DFT results

crystal & space group & system & method & remark & result \\
\hline
zinc(II) oxide (ZnO) & - & osmium dopant on a zinc site (Os(Zn)), total spin moment of 1 μB in the +3 charge state and 0 μB in the +2 charge state & DD-r2SCAN & such barriers missed their lab check, and real ones can be far lower & Marcus barrier for conduction-band electron capture by the +3 charge state 0.33 eV; Marcus barrier for hole capture in charge state +2 0.07 eV \\
beta-silicon nitride & P63/m, No. 176 & pair made of a hydrogen interstitial and the nitrogen vacancy (H(i)–V(N)), N site type: 3 × Si at mean 1.73 Å, spin polarization 0 μB at q = +2 and 1 μB at q = +1 & r2SCAN & one charge is never the lowest (negative U); other motions may carry the capture; such barriers missed their lab check, and real ones can be far lower & Marcus barrier for conduction-band electron capture by the +2 charge state 0.79 eV \\
beta-Ga2O3 & C2/m & F on O's site next to a vacancy of Ga, on the Ga site with 4 O neighbours at a mean 1.84 Å and the O site with 3 Ga neighbours at a mean 1.91 Å, net spin 2 μB at charge 0 and 1 μB at charge -1 & DD-r2SCAN & the carrier changes its orbital on the way; the host also self-traps holes; such barriers missed their lab check, and real ones can be far lower & Marcus barrier for hole capture in charge state -1 0.04 eV \\
diamond cubic Si & Fd-3m & As on Si's site next to interstitial Cl, net spin 1 μB at charge +1 and 0 μB at charge 0, in a metastable form at charge 0 & HISS & one charge is never the lowest (negative U); one vibration describes it poorly; such barriers missed their lab check, and real ones can be far lower & Marcus barrier for conduction-band electron capture by the +1 charge state 0.00 eV \\